When hexagonal HfTiSb (P$\bar{6}$2m) is calculated with PBEsol, the D(E) averaged from about 0.2 eV below to about 0.2 eV above E$_F$ is 1.156 states/eV per atom.
When unstrained MnAl (τ, P4/mmm) is measured, the ordered moment is 1.94 μB (for Mn). When tetragonal MnAl (P4/mmm) (ε_[110] = +1.5%, uniaxial) is calculated with PBEsol+SOC, the D(E) averaged from about 0.2 eV below to about 0.2 eV above E$_F$ is 0.551 states/eV per atom, the max. atomic spin moment m$_s$ is 2.258 μ_B and the maximum on-site orbital magnetic moment (absolute value) is 0.031 μ_B.
We ran MVS on Au₂Fe₃Ho (P6/mmm) (on the lattice of HoFe3Cu2) and found that its D(E) averaged from about 0.2 eV below to about 0.2 eV above E$_F$ is 1.087 states/eV per atom, its spin polarization near the Fermi level is -71.73 % and its max. atomic spin moment m$_s$ is 3.742 μ_B.
We ran LDA on orthorhombic CuAgNi$_2$Al$_2$ (Amm2) and found that its D(E) averaged from about 0.2 eV below to about 0.2 eV above E$_F$ is 0.448 states/eV per atom.
When orthorhombic Ni$_2$Se (Cmcm) is calculated with r2SCAN+rVV10, the D(E) averaged from about 0.2 eV below to about 0.2 eV above E$_F$ is 1.044 states/eV per atom.
We ran HSE06 on tetragonal Ni$_3$Ag (I4/mmm) (remark: doubtful: the run may have ended in a false, metastable or unconverged electronic or spin state) and found that its D(E) averaged from about 0.2 eV below to about 0.2 eV above E$_F$ is 0.313 states/eV per atom, its spin polarization near the Fermi level is -26.20 % and its max. atomic spin moment m$_s$ is 0.927 μ_B.
We ran PBEsol on cubic Re$_3$Pt (Pm$\bar{3}$m) and found that its D(E) averaged from about 0.2 eV below to about 0.2 eV above E$_F$ is 0.869 states/eV per atom and its average Fermi velocity is 4.747 10⁵ m/s.
We ran LDA on trigonal Ir$_2$Cu$_3$Al$_3$ (P3m1) ((0001) biaxial strain, ε = +1.5%) and found that its D(E) averaged from about 0.2 eV below to about 0.2 eV above E$_F$ is 0.301 states/eV per atom.